H3PO4-mediated In–Sb bond scission in the InSb model cluster InCl2(H2O)-SbH2 in water, 3 additional explicit water molecules, 1 M etchant, pathway in which the metal first binds the incoming group / ωB97M-V/SMD//B3LYP-D4 (remark: this method missed its lab check; the metal has fewer neighbors than in many solids, so may react far more easily than its film; the metal may hold too few waters; ωB97M-V's barriers on metals are below measured ones) / ΔG‡ component at 25 °C from the electronic energy in vacuum 134.4 kJ mol⁻¹ / ΔΔG‡_solv (continuum model, 25 °C) -32.7 kJ mol⁻¹ / zero-point vibrational energy (ZPVE) contribution to the Gibbs energy of activation at 25 °C -5.9 kJ mol⁻¹ / thermal contribution to the activation enthalpy (excluding zero-point energy) at 25 °C -2.9 kJ mol⁻¹ / −TΔS‡ at 25 °C 7.1 kJ mol⁻¹
SF6 adsorbed on Si-CH3-terminated a-SiO2 (4.1 Si-CH3 nm⁻²), molecularly adsorbed at 0.69 per nm² / rev-vdW-DF2//r²SCAN+rVV10 (remark: not checked against measurements; one small patch, and a learned potential made the glass) / ΔE_ads (negative means binding) -0.29 eV
HfO2/SiO2/Si0.5Ge0.5(001) (channel strained to Si), Si atom (bonded to 1 H at 1.49 Å, 2 Si at 2.37 to 2.43 Å and 1 Ge at 2.41 Å; 0.5 Å into the Si0.5Ge0.5 from the Si0.5Ge0.5/SiO2 interface at the channel's upper face) in a stack / r²SCAN ΔSCF on HSE06 geometries (remark: atoms' shifts narrowly missed their lab check; one small model of the interface; the alloy is an ordered stand-in; the frozen core made Si's shifts 12% too large in test molecules) / ΔBE(Si 2p) vs. the Si0.5Ge0.5 interior mean 0.20 eV
am-Al2O3 with a surface OH concentration of 7.2 per nm², C atom (bonded to H, C and N; 1.0 Å above the adsorbate-free surface's top heavy atom) of intact adsorbed imidazole, coverage = 0.90/nm2 / r²SCAN ΔSCF on r²SCAN+rVV10 geometries (remark: one small patch, and a learned potential made the glass; the surface is metastable, as it has a lower form) / carbon 1s ionisation energy referred to the adsorbate-free surface's vacuum level after calibration against a single measured line 291.47 eV